Calculated properties

t-phase Hf0.5Zr0.5O2 (P42/nmc) with 18.8% In (cation-site basis) and 4.69% compensating O vacancies (O-site basis), stress-free, one quasi-random Hf13Zr13In6O61 cell by PBEsol (remark: not checked against measurements; the tetragonal cell is distorted, and is tetragonal only on average; nearer to cubic than to tetragonal) → shortest edge of the pseudocubic cell 5.100 Å, middle edge of the pseudocubic cell 5.100 Å, longest edge of the pseudocubic cell 5.119 Å
Ca:Hf0.5Zr0.5O2 in the antipolar Pbca phase, 3.12 cation% Ca, with compensating V_O on 1.56% of O sites, clamped to the polar phase's (001) plane at -1% biaxial strain, in its own lowest orientation, one quasi-random Zr16Hf15CaO63 cell by r²SCAN+rVV10 (remark: not checked against measurements) → shortest edge of the pseudocubic cell 4.994 Å, middle edge of the pseudocubic cell 5.112 Å, longest edge of the pseudocubic cell 5.200 Å
tetragonal (P42/nmc) Hf0.5Zr0.5O2 with Mg on 3.12% of the cation sites and compensating vacancies on 1.56% of the O sites, stress-free, one quasi-random Zr16Hf15MgO63 cell by PBEsol (remark: not checked against measurements) → shortest edge of the pseudocubic cell 5.058 Å, middle edge of the pseudocubic cell 5.058 Å, longest edge of the pseudocubic cell 5.159 Å
t-phase (P42/nmc) Hf0.5Zr0.5O2 with Ca dopants on 3.12% of cation sites and both compensating (1.56%) and uncompensated (1.56%) vacancies on the O sublattice, stress-free, one quasi-random Zr16Hf15CaO62 cell by r²SCAN+rVV10 (remark: not checked against measurements) → shortest edge of the pseudocubic cell 5.072 Å, middle edge of the pseudocubic cell 5.076 Å, longest edge of the pseudocubic cell 5.172 Å
t-phase Hf0.5Zr0.5O2 (P42/nmc) with 3.12% Be (cation-site basis) and 1.56% compensating O vacancies (O-site basis), stress-free, one quasi-random Zr16Hf15BeO63 cell by LDA (remark: not checked against measurements) → shortest edge of the pseudocubic cell 5.018 Å, middle edge of the pseudocubic cell 5.018 Å, longest edge of the pseudocubic cell 5.103 Å
HfO2:Al,Y (P21/c monoclinic), Al on 6.25% and Y on 6.25% of cation sites, compensating vacancies on 3.12% of O sites, stress-free, one quasi-random Hf28Al2Y2O62 cell by r2SCAN (remark: not checked against measurements) → shortest edge of the pseudocubic cell 5.145 Å, middle edge of the pseudocubic cell 5.167 Å, longest edge of the pseudocubic cell 5.294 Å
HfO2:Y,Ti (P21/c monoclinic), Y on 12.5% and Ti on 6.25% of cation sites, compensating vacancies on 3.12% of O sites, stress-free, one quasi-random Hf26Y4Ti2O62 cell by r²SCAN+rVV10 (remark: not checked against measurements) → shortest edge of the pseudocubic cell 5.136 Å, middle edge of the pseudocubic cell 5.204 Å, longest edge of the pseudocubic cell 5.258 Å
monoclinic (P21/c) HfO2 with Te on 6.25% of the cation sites, stress-free, one quasi-random Hf30Te2O64 cell by r2SCAN (remark: not checked against measurements) → shortest edge of the pseudocubic cell 5.137 Å, middle edge of the pseudocubic cell 5.186 Å, longest edge of the pseudocubic cell 5.328 Å
antipolar orthorhombic (Pbca) Hf0.5Zr0.5O2 with Ga on 6.25% of the cation sites and compensating vacancies on 1.56% of the O sites, clamped to the polar phase's (001) plane at -1% biaxial strain, in its own lowest orientation, one quasi-random Hf15Zr15Ga2O63 cell by r²SCAN+rVV10 (remark: not checked against measurements) → shortest edge of the pseudocubic cell 4.977 Å, middle edge of the pseudocubic cell 5.085 Å, longest edge of the pseudocubic cell 5.191 Å
aluminum and tantalum co-doped Hf0.5Zr0.5O2, antipolar orthorhombic phase (Pbca), at 12.5% and 12.5% of cation sites, respectively, stress-free, one quasi-random Hf12Zr12Al4Ta4O64 cell by r²SCAN+rVV10 (remark: not checked against measurements) → shortest edge of the pseudocubic cell 4.944 Å, middle edge of the pseudocubic cell 5.019 Å, longest edge of the pseudocubic cell 5.177 Å
polar o-ZrO2 with 6.25% of the cations replaced by Si, clamped to the polar phase's (001) plane at +1% biaxial strain, in its own lowest orientation, one quasi-random Zr30Si2O64 cell by PBEsol (remark: not checked against measurements; the best-oriented polar phase is strongly distorted) → shortest edge of the pseudocubic cell 5.009 Å, middle edge of the pseudocubic cell 5.089 Å, longest edge of the pseudocubic cell 5.343 Å
t-phase Hf0.5Zr0.5O2 (P42/nmc) with 3.12% Mg (cation-site basis) and 1.56% compensating O vacancies (O-site basis), clamped to the polar phase's (111) plane at -1% biaxial strain, in its own lowest orientation, one quasi-random Zr16Hf15MgO63 cell by LDA (remark: not checked against measurements; the tetragonal cell is distorted, and is tetragonal only on average) → shortest edge of the pseudocubic cell 5.028 Å, middle edge of the pseudocubic cell 5.034 Å, longest edge of the pseudocubic cell 5.099 Å
ZrO2 with the monoclinic P21/c structure and dual cation substitution by Y (12.5%) and Nb (12.5%), stress-free, one quasi-random Zr24Y4Nb4O64 cell by r2SCAN (remark: not checked against measurements) → shortest edge of the pseudocubic cell 5.164 Å, middle edge of the pseudocubic cell 5.236 Å, longest edge of the pseudocubic cell 5.346 Å
indium and niobium co-doped ZrO2, antipolar orthorhombic phase (Pbca), at 12.5% and 12.5% of cation sites, respectively, stress-free, one quasi-random Zr24In4Nb4O64 cell by LDA (remark: not checked against measurements) → shortest edge of the pseudocubic cell 4.972 Å, middle edge of the pseudocubic cell 5.025 Å, longest edge of the pseudocubic cell 5.198 Å
gallium and tantalum co-doped ZrO2, antipolar orthorhombic phase (Pbca), at 12.5% and 12.5% of cation sites, respectively, stress-free, one quasi-random Zr24Ga4Ta4O64 cell by r²SCAN+rVV10 (remark: not checked against measurements) → shortest edge of the pseudocubic cell 4.978 Å, middle edge of the pseudocubic cell 5.041 Å, longest edge of the pseudocubic cell 5.200 Å
monoclinic (P21/c) HfO2 with uncompensated vacancies on 3.12% of the O sites, clamped to the polar phase's (111) plane at +2% biaxial strain, in its own lowest orientation, Hf32O62 cell by r²SCAN+rVV10 (remark: not checked against measurements) → shortest edge of the pseudocubic cell 4.921 Å, middle edge of the pseudocubic cell 5.088 Å, longest edge of the pseudocubic cell 5.297 Å
tetragonal (P42/nmc) Hf0.5Zr0.5O2 with Ti on 6.25% of the cation sites, clamped to the polar phase's (001) plane at -1% biaxial strain, in its own lowest orientation, one quasi-random Hf15Zr15Ti2O64 cell by r2SCAN (remark: not checked against measurements; the tetragonal cell is distorted, and is tetragonal only on average) → shortest edge of the pseudocubic cell 4.980 Å, middle edge of the pseudocubic cell 5.132 Å, longest edge of the pseudocubic cell 5.212 Å
polar o-Hf0.5Zr0.5O2 with 6.25% of the cations replaced by Ge, clamped to the polar phase's (111) plane at -2% biaxial strain, in its own lowest orientation, one quasi-random Hf15Zr15Ge2O64 cell by r²SCAN+rVV10 (remark: not checked against measurements) → shortest edge of the pseudocubic cell 4.980 Å, middle edge of the pseudocubic cell 5.018 Å, longest edge of the pseudocubic cell 5.239 Å
layer-doped t-ZrO2 (P42/nmc, Sr cation fraction 6.25%, adjacent cation planes parallel to the polar phase's ac plane filled in succession, charge compensated by vacancies on 3.12% of the O sublattice), stress-free, Zr30Sr2O62 cell by r²SCAN+rVV10 (remark: not checked against measurements) → shortest edge of the pseudocubic cell 5.131 Å, middle edge of the pseudocubic cell 5.137 Å, longest edge of the pseudocubic cell 5.151 Å
ZrO2:Al,Y (P21/c monoclinic), Al on 3.12% and Y on 3.12% of cation sites, compensating vacancies on 1.56% of O sites, stress-free, one quasi-random Zr30AlYO63 cell by r²SCAN+rVV10 (remark: not checked against measurements) → shortest edge of the pseudocubic cell 5.140 Å, middle edge of the pseudocubic cell 5.220 Å, longest edge of the pseudocubic cell 5.281 Å
tetragonal (P42/nmc) ZrO2 with Si on 6.25% of the cation sites, stress-free, one quasi-random Zr30Si2O64 cell by HSE06 (remark: not checked against measurements; the tetragonal cell is distorted, and is tetragonal only on average) → shortest edge of the pseudocubic cell 5.054 Å, middle edge of the pseudocubic cell 5.067 Å, longest edge of the pseudocubic cell 5.210 Å
HfO2:Ti (6.25 cat%) in the monoclinic P21/c phase, clamped to the polar phase's (001) plane at 0% biaxial strain, in its own lowest orientation, one quasi-random Hf30Ti2O64 cell by r2SCAN (remark: not checked against measurements) → shortest edge of the pseudocubic cell 5.011 Å, middle edge of the pseudocubic cell 5.242 Å, longest edge of the pseudocubic cell 5.259 Å
P21/c monoclinic ZrO2 with cation-site Sc (3.12%) and anion-site F (1.56%), stress-free, one quasi-random Zr31ScO63F cell by HSE06 (remark: not checked against measurements) → shortest edge of the pseudocubic cell 5.152 Å, middle edge of the pseudocubic cell 5.193 Å, longest edge of the pseudocubic cell 5.324 Å
monoclinic HfO2, space group P21/c, doped with calcium (3.12% of cation sites) and containing 1.56% compensating oxygen vacancies, clamped to the polar phase's (111) plane at +3% biaxial strain, in its own lowest orientation, one quasi-random Hf31CaO63 cell by r²SCAN+rVV10 (remark: not checked against measurements) → shortest edge of the pseudocubic cell 4.968 Å, middle edge of the pseudocubic cell 5.136 Å, longest edge of the pseudocubic cell 5.325 Å